Co<sub>2</sub>FeNi<sub>9</sub> (P4/mmm), at 2 GPa
functional: PBEsol
electronic density of states near the Fermi level (within about 0.4 eV): 1.241 states/eV per atom
spin polarization near the Fermi level: -68.92 %
maximum atom-resolved spin moment: 2.747 Bohr magnetons
E<sub>MCA</sub> (positive: easy axis, negative: easy plane): -0.023 meV atom⁻¹
magnetocrystalline anisotropy energy density (positive for an easy axis): -0.356 MJ/m³
orbital magnetic moment of the most magnetic element: 0.051 Bohr magnetons

Mo<sub>3</sub>Te<sub>4</sub> (R-3), +1.6% equibiaxial strain in (11-20)
functional: PET-MAD-S 1.6 (machine-learned potential)
E<sub>strained</sub> − E<sub>unstrained</sub>: 2.075 meV atom⁻¹
avg. in-plane stress (+ = tension): 0.773 GPa

As<sub>2</sub>O<sub>2</sub>S (C2)
functional: rev-vdW-DF2
m<sub>e</sub>*: 0.73 mₑ

Pb6SSeTe4 (Cm), -3% biaxial strain in the (100) plane
functional: PBE0
theoretical lowest direct band-gap energy E<sub>dir</sub>: 1.568 eV